Calculated properties

- gas-phase reaction As(NHMe)3 → AsH(NHMe)2 + HN=CH2: r²SCAN-D4//PBE0-D3(BJ) (remark: not checked against measurements) one-step activation enthalpy at 298 K 188.9 kJ mol⁻¹
- WF6 adsorbed on Ge(100)-(2×1), with one H on each dimer atom, coverage 0.78 per nm², intact: RPBE-D3//r²SCAN+rVV10 (remark: not checked against measurements; the gap nearly closes, so it's sensitive to the cell and method) E_slab+ads − E_slab − E_ads,free -0.39 eV
- diamond cubic silicon, Se_{Si}-In_{Si} associate, charge +1, atom: Se with 3 Si at 2.45 Å and 1 In at 2.77 Å, part of the defect: r²SCAN ΔSCF (remark: such values missed their lab check, which had only other elements; one k-point can split like atoms by about 0.3 eV) initial-state contribution to the Se 3d core-level shift relative to substitutional Se on the Si site in charge state 0 0.54 eV
- m-hafnia, Irᵢ defect, spin magnetic moments of 1 and 0 μB in charge states +4 and +3, respectively: HISS (remark: an unsure charge correction; the host also self-traps holes; such barriers missed their lab check, and real ones can be far lower) ΔEb for hole capture, q = +3 (classical, from potential energy curves along the configuration coordinate) 0.02 eV, hole capture barrier from Marcus theory (initial charge state +3) 0.02 eV